Simulation summary

- lithium metatantalate (R3c, rhombohedral), LiNbO3-type structure, in compression along [2-1-10], other stresses relaxed: r2SCAN dilatation ΔV/V<sub>0</sub> at an applied compressive strain of 12% -5.8 %, dilatation ΔV/V<sub>0</sub> at an applied compressive strain of 14% -6.4 %, dilatation ΔV/V<sub>0</sub> at an applied compressive strain of 15.4% -6.5 %, dilatation ΔV/V<sub>0</sub> at an applied compressive strain of 16% -6.6 %, dilatation ΔV/V<sub>0</sub> at an applied compressive strain of 17% -6.7 %, dilatation ΔV/V<sub>0</sub> at an applied compressive strain of 18% -6.3 %
- titanium mononitride (Fm-3m, cubic), under a constant hydrostatic pressure of 4 GPa, in shear on (110) along [1-10], other stresses relaxed, stress and strain counted from the hydrostatic state: r2SCAN volumetric strain at a shear strain of 1.4% 0.0 %, volumetric strain at a shear strain of 3.5% 0.2 %, volumetric strain at a shear strain of 7% 0.8 %, volumetric strain at a shear strain of 10.5% 1.7 %
- copper (Fm-3m, cubic), in tension along [110], other stresses relaxed: r2SCAN dilatation at 1% applied strain in tension 0.3 %, dilatation at 2.5% applied strain in tension 0.7 %, dilatation at 5% applied strain in tension 1.3 %, dilatation at 6.2% applied strain in tension 1.4 %, dilatation at 7.5% applied strain in tension 1.6 %, dilatation at 8.8% applied strain in tension 1.6 %
- tantalum mononitride (P-6m2, hexagonal), WC-type structure, in shear on (10-10) along [0001], other stresses relaxed: r2SCAN volumetric strain at a shear strain of 1.4% 0.0 %, volumetric strain at a shear strain of 3.5% 0.1 %, volumetric strain at a shear strain of 7% 0.5 %, volumetric strain at a shear strain of 10.5% 1.0 %, volumetric strain at a shear strain of 12.2% 1.4 %, volumetric strain at a shear strain of 14% 1.8 %
- indium(III) phosphide (F-43m, cubic), ordered alloy with Sc on 1 of 8 In sites, neutral In7ScP8 cell of symmetry F-43m, in tension along [111], other stresses relaxed: r2SCAN dilatation at 15% applied strain in tension 9.0 %, dilatation at 16.8% applied strain in tension 10.6 %, dilatation at 17.5% applied strain in tension 11.3 %, dilatation at 18.8% applied strain in tension 12.6 %, dilatation at 20% applied strain in tension 14.1 %
- moly disilicide (I4/mmm, tetragonal), C11b structure, in shear on (001) along [100], other stresses relaxed: r2SCAN volumetric strain at a shear strain of 1.4% 0.0 %, volumetric strain at a shear strain of 3.5% 0.1 %, volumetric strain at a shear strain of 7% 0.3 %, volumetric strain at a shear strain of 10.5% 0.8 %, volumetric strain at a shear strain of 14% 1.4 %, volumetric strain at a shear strain of 17.5% 2.2 %
- wolfram (Im-3m, cubic), in tension along [100], other stresses relaxed: r2SCAN dilatation at 1% applied strain in tension 0.5 %, dilatation at 2.5% applied strain in tension 1.2 %, dilatation at 5% applied strain in tension 2.3 %, dilatation at 7.5% applied strain in tension 3.2 %, dilatation at 10% applied strain in tension 4.1 %, dilatation at 12.5% applied strain in tension 4.6 %
- nickel monoaluminide (Pm-3m, cubic), in tension along [211], other stresses relaxed: r2SCAN dilatation at 21.9% applied strain in tension 6.2 %, dilatation at 22.5% applied strain in tension 6.3 %, dilatation at 23.8% applied strain in tension 6.3 %, dilatation at 25% applied strain in tension 6.2 %
- tungsten silicide (I4/mmm, tetragonal), C11b structure, in shear on (013) along [100], other stresses relaxed: r2SCAN volumetric strain at a shear strain of 19% 3.3 %, volumetric strain at a shear strain of 21% 4.2 %, volumetric strain at a shear strain of 24.5% 6.7 %
- aluminium nitride (P6<sub>3</sub>mc, hexagonal), ordered alloy with P on 1 of 8 N sites, wurtzite structure, neutral Al8N7P cell of symmetry P3m1, in shear on (10-10) along [-12-10], other stresses relaxed: r2SCAN volumetric strain at a shear strain of 21% -2.2 %
- iridium (Fm-3m, cubic), under a constant hydrostatic tension of 2 GPa, in tension along [100], other stresses relaxed, stress and strain counted from the hydrostatic state: r2SCAN dilatation at 1% applied strain in tension 0.5 %, dilatation at 2.5% applied strain in tension 1.2 %, dilatation at 5% applied strain in tension 2.4 %, dilatation at 7.5% applied strain in tension 3.8 %, dilatation at 10% applied strain in tension 5.1 %
- elemental silicon (Fd-3m, cubic), ordered alloy with C on 1 of 32 Si sites, neutral Si31C cell of symmetry I-43m, in tension along [111], other stresses relaxed: r2SCAN (remark: past the peak, where the crystal may have given way) dilatation at 13.1% applied strain in tension 10.0 %
- trisilicon tetranitride (P6<sub>3</sub>/m, hexagonal), β-Si3N4-type structure, in tension along [10-11], other stresses relaxed: r2SCAN dilatation at 26.2% applied strain in tension 14.7 %, dilatation at 27.5% applied strain in tension 16.5 %
- C (Fd-3m), under a constant hydrostatic pressure of 8 GPa, in shear on (111) along [11-2], other stresses relaxed, stress and strain counted from the hydrostatic state: r2SCAN volumetric strain at a shear strain of 1.4% 0.0 %, volumetric strain at a shear strain of 3.5% 0.0 %, volumetric strain at a shear strain of 7% 0.1 %, volumetric strain at a shear strain of 10.5% 0.2 %, volumetric strain at a shear strain of 14% 0.4 %, volumetric strain at a shear strain of 17.5% 0.6 %
- hafnium dioxide (P2<sub>1</sub>/c, monoclinic), baddeleyite structure, axes a < b < c, β = 100°, in tension along [10-1], other stresses relaxed: r2SCAN dilatation at 10.4% applied strain in tension 3.4 %, dilatation at 11.2% applied strain in tension 3.7 %, dilatation at 12.5% applied strain in tension 4.3 %
- tantalum metal (Im-3m, cubic), in shear on (123) along [11-1], other stresses relaxed: r2SCAN volumetric strain at a shear strain of 1.4% 0.0 %, volumetric strain at a shear strain of 3.5% 0.0 %, volumetric strain at a shear strain of 7% 0.2 %, volumetric strain at a shear strain of 8.8% 0.2 %, volumetric strain at a shear strain of 9.6% 0.3 %, volumetric strain at a shear strain of 10.5% 0.3 %